Simulation summary

## Ca5S4Se (I4/mmm)
SG4 results
remark: doubtful
average electron effective mass: 0.39 m_e

## Sr<sub>4</sub>AlGa<sub>3</sub>O<sub>10</sub> (Fmm2)
DFT-r2SCAN results
average electron effective mass: 0.29 m_e

## Na2ZrCl6 (I4/m)
DFT-r2SCAN results
remark: doubtful
average electron effective mass: 2.35 m_e

## In<sub>3</sub>GaTeSeS<sub>2</sub> (Pm)
DFT-r2SCAN results
average electron effective mass: 0.37 m_e

## Ca<sub>4</sub>AsBiO (I4mm)
HLE16 results
average electron effective mass: 0.35 m_e

## Na<sub>3</sub>LuBrCl<sub>5</sub> (P1)
HISS results
average electron effective mass: 0.41 m_e

## ScInS2 (R3m)
DFT-r2SCAN results
average electron effective mass: 0.37 m_e

## Zn<sub>7</sub>Se<sub>6</sub>Te (R3m)
DFT-HSE06 results
average electron effective mass: 0.13 m_e

## Ti<sub>3</sub>Si<sub>4</sub>C<sub>7</sub> (R3m)
DFT-r2SCAN results
remark: doubtful
average electron effective mass: 0.80 m_e

## KSnHI<sub>2</sub> (P2<sub>1</sub>/m)
rVV10 results
average electron effective mass: 0.39 m_e

## wurtz-stannite ZnAg<sub>2</sub>SiS<sub>4</sub>
DFT-r2SCAN results
average electron effective mass: 0.23 m_e

## Rb<sub>2</sub>ZrBr<sub>5</sub>I (I4mm)
DFT-r2SCAN results
remark: doubtful
average electron effective mass: 1.56 m_e

## Mg<sub>5</sub>SSe<sub>4</sub> (Immm)
PBEsol+D3(BJ) results
remark: doubtful
average electron effective mass: 0.29 m_e

## Mg<sub>2</sub>Cd<sub>2</sub>HgSe<sub>5</sub> (Imm2)
r2SCAN+SOC results
average electron effective mass: 0.14 m_e

## RbCsMgCl<sub>4</sub> (I4mm)
DFT-HSE06 results
average electron effective mass: 0.40 m_e

## ZnCdCl4 (P2221)
optB88-vdW results
average electron effective mass: 0.44 m_e